| crystal | symmetry | system | method | remark | result |
|---|---|---|---|---|---|
| shorted Hf0.5Zr0.5O2-based FeCAP (Pca21 phase, (001) orientation) with CoSi2(001) electrodes terminated by silicon | - | 8 cation planes thick, ordered alloy, fluorite-type CoSi2 strained to fit the film, abrupt single-domain model, polarization counted from cubic fluorite, with 1/2 O removed and 1/2 N added for each outermost cation at its top interface, polarized away from the top interface | TASK on r2SCAN+rVV10 geometries | the same calculation in HSE06 missed its lab check; the electrode is strained by up to 5.1% | electron Schottky barrier height with polarization pointing away from the interface 1.89 eV; electron Schottky barrier height with polarization pointing toward the interface 1.90 eV; hole Schottky barrier height with polarization pointing away from the interface 3.42 eV; hole Schottky barrier height with polarization pointing toward the interface 3.41 eV |
| HCO adsorbed on Mo(110) with a precoverage of 1.8 CH2CHCHCH2 nm⁻² | - | periodic surface cell of 1.12 square nanometres | rev-vdW-DF2 | the layer has a lower arrangement that the search missed | smallest bond length between C of the adsorbate and Mo of the surface 2.14 angstrom; smallest bond length between O of the adsorbate and Mo of the surface 2.09 angstrom; internal C-H bond length of the adsorbate 1.10 angstrom; internal C-O bond length of the adsorbate 1.43 angstrom |
| Si | Fd-3m, #227 | interstitial Zr at the perfect 60° dislocation, Burgers vector 1/2⟨110⟩, line along ⟨110⟩, glide plane (111), core structure: glide set, with a 5/7 ring and its core atoms paired along the line, one defect per 15.4 Å of line | r2SCAN | this method missed its lab check | defect–dislocation binding energy at E_F = E_V + 0.21 eV, positive for attraction 1.53 eV; defect–dislocation binding energy at E_F = E_V + 0.34 eV, positive for attraction 1.55 eV |
| homogeneous gas-phase protolytic reaction between RuOF4 and HBr producing RuOBrF3 and HF | - | - | transition-state theory with Eckart tunneling on PBE0-D3(BJ)//ωB97X-D3(BJ) | the same calculation in ωB97M-V missed its lab check on rates; part of the path wasn't followed, so the barrier may be higher | log10 k at 100 °C (high-pressure limit, k in cm³ molecule⁻¹ s⁻¹) -18.4; log10 k at 200 °C (high-pressure limit, k in cm³ molecule⁻¹ s⁻¹) -17.2; log10 k at 300 °C (high-pressure limit, k in cm³ molecule⁻¹ s⁻¹) -16.4; log10 k at 400 °C (high-pressure limit, k in cm³ molecule⁻¹ s⁻¹) -15.8 |
| monoclinic HfO2 | P2_1/c, #14 | hydrogen-oxygen pair (H(i)–O(i)), net magnetization 0 μB (q = +1), 1 μB (q = 0), metastable geometry for q = 0 | DD-r2SCAN | a lower electronic state was found; one charge is never the lowest (negative U); from an extrapolated curve; such barriers missed their lab check, and real ones can be far lower | classical electron capture barrier at charge +1 from the configuration coordinate diagram 0.01 eV; nonradiative electron capture barrier in the Marcus approximation, charge state +1 before capture 0.00 eV |
| gas-phase dissociation of the loosely bound GeCl2(CO)⁻ complex into GeCl(CO)⁻ and Cl | - | - | ωB97M-V//ωB97X-D3(BJ) | not checked against measurements | dissociation energy D_0 3.80 eV |
| 4H-SiC | P63mc | P on C's site next to a vacancy of C, on the quasi-cubic site of C and the quasi-cubic site of C, net spin 0 μB at charge +3 and 1 μB at charge +2 | DD-r2SCAN | the pair isn't bound at some charges; such values missed their lab check | ΔE_rel at q = +3, initial geometry q = +2 0.58 eV; Huang–Rhys factor on the q = +3 potential energy surface, starting from the q = +2 structure 13; accepting-mode phonon energy ħΩ for charge state +3, along the +3/+2 configuration coordinate 39 meV; ΔE_rel at q = +2, initial geometry q = +3 0.57 eV; Huang–Rhys factor on the q = +2 potential energy surface, starting from the q = +3 structure 13; accepting-mode phonon energy ħΩ for charge state +2, along the +3/+2 configuration coordinate 40 meV |
| aqueous-phase conversion of [Sn(H3SiO4)(H2O)3]⁺ to [Sn(H3SiO4)(OH)(H2O)2] with release of H⁺ | - | ligand, in any protonation state: silicate | ωB97M-V/SMD//B3LYP-D4 with 12 explicit outer waters | this method missed its lab check; the method's mean absolute error on like measurements is 1.6 log units | pKa (25 °C) 4.7; standard Gibbs free energy of reaction at 25 °C 27.0 kJ/mol |
| ordered Hf0.5Zr0.5O2 | P2_1, #4 | calcium substituting for hafnium (CaHf), alloy with an ordered atomic arrangement | r2SCAN | - | nearest-neighbor Ca-O distance (charge state -1) 2.23 angstrom; displacement of Ca from the lattice site in charge state -1 0.06 angstrom |
| the gas-phase ion-pair formation e⁻ + AsMe2(tBu) → AsMe2⁻ + tBu⁺ + e⁻ | - | - | CCSD(T)//ωB97X-D3(BJ) | not checked against measurements | 0 K thermochemical limit for the reaction 8.62 eV |
| α-cristobalite SiO2(101) with a single-silanol density of 4.9 nm⁻² | - | loss peak (mostly the O-H stretch of weakly hydrogen-bonded OH bonded to Si; the higher in wavenumber of 2 such) in the infrared difference spectrum (after less before, reacting groups only, field normal to the surface, 20 cm-1 line width) of the step O-HfCl3* + glycol → O-HfCl2(OCH2CH2OH)* + HCl (earlier: HfCl4 binds at O-H and loses Cl as HCl), slab model with a cell area of 1.6 nm² | r2SCAN+rVV10 | not checked against measurements; the product may have lower forms | decrease in IR intensity per cell (single-line equivalent, matched by peak height) 58 km/mol |
| V_O–N complex near the a-SiO2/a-InGaZnO4 interface, model 2 | - | a-InGaZnO4 side of interface 2, d = 1.3 Å | TASK | one site in one model; a metastable level in HSE06; the glass itself may hold the carrier; the defect moves or rebonds away from this site; includes a wider rearrangement of the stack; the same calculation in HSE06 missed its lab check | (+4/+3) charge transition level above the a-InGaZnO4 VBM 0.36 eV |